Rh2SrSiGe (No. 8) | r2SCAN | formation enthalpy: -0.9 eV per atom
Ni6Fe5Mn (No. 65) | r2SCAN (remark: without LO-TO splitting) | maximum zone-center phonon frequency (no LO-TO splitting): 301 cm^-1
PtCoAs (No. 129) | r2SCAN-L | atomic volume: 14 Å³/atom
Fe2LaBaO6 (No. 123) | HSE06 | magnetic moment: 0.9 μ_B/atom
TiNiO3 (No. 155), R32 site ordering, fraction of unlike pairs = 75% | rigid-ion Morse (force field) | energy relative to the R-3 ordering with 25% unlike pairs: 1.668 meV/atom
AgIrHf (No. 63) | r2SCAN | formation enthalpy: -0.5 eV per atom
ordered SnSe1.25S0.75 (No. 6) | r2SCAN+rVV10 (remark: doubtful) | electron band mass: 0.48 m₀
Ga5AgCu3 (No. 119) | vdW-DF2 | theoretical band gap: 0.0 eV